First-principles data

[r2SCAN+D3(BJ)] TiNb3S8 (P-3m1), -3% biaxial strain in the (0001) plane: theoretical VBM–CBM gap = 0.00 eV
[MVS] CrPt3 (I4/mmm, no. 139), ↑↓↑↓ spin stacking of (100) planes: magnetic moment per atom = 0.00 μ_B/atom; vs measured: CrPt3 (Cu3Au type, Pm-3m): saturation moment per atom 0.545 μB (0 K, ordered state)
[PBEsol] Ba2NCl (R-3m, no. 166): atomic volume = 26.7 Å³ per atom
[SCAN] PtPdSi2 (P21/m, no. 11): density of states within about 0.2 eV of the Fermi energy = 0.232 states/eV per atom
[PBEsol] Ag3CuS2 (I41/a, no. 88), ε_biax = -0.8% in the (001) plane (remark: doubtful: the result may have an error that comes from the set-up or the analysis): effective mass of electrons = 0.98 m₀
[WC] Tl2MnSiS4 (I-42m, no. 121): largest on-site spin moment = 4.135 μ_B
[vdW-DF-cx] NbWB2 (Amm2): atomic volume = 10.8 Å³ per atom
[LDA] Pd2Te3 (R-3m, no. 166): formation energy = -0.33 eV atom⁻¹
[MACE-MPA-0+D3(BJ) (machine-learned potential)] ordered PbCdS1.5Se0.5 (R3m, no. 160): Hill-averaged shear modulus GH = 24.82 GPa, Young's modulus (Voigt–Reuss–Hill average) = 66.10 GPa, elastic modulus C11 = 92.62 GPa, elastic modulus C12 = 48.38 GPa, elastic modulus C13 = 52.55 GPa, elastic modulus C33 = 96.47 GPa
[r2SCAN] Pt3Ag5 (P4/mmm, no. 123): Debye temperature from elastic constants = 226.8 K
[PET-OMat-S (machine-learned potential)] Mo4IrRhNi2 (P4/mmm): Hill-averaged shear modulus GH = 106.7 GPa, Young's modulus (Voigt–Reuss–Hill average) = 280.6 GPa, elastic modulus C11 = 319.3 GPa, elastic modulus C12 = 228.9 GPa, elastic modulus C13 = 206.1 GPa, elastic modulus C33 = 361.8 GPa
[PBEsol] Cr8Co (I4/mmm), +2.4% uniaxial strain along [100], other dimensions held: density of states within about 0.2 eV of the Fermi energy = 0.997 states/eV per atom, spin polarization near EF = 14.17 %, largest on-site spin moment = 1.352 μ_B, E_strain = 8.599 meV per atom, uniaxial stress (tension positive) = 10.01 GPa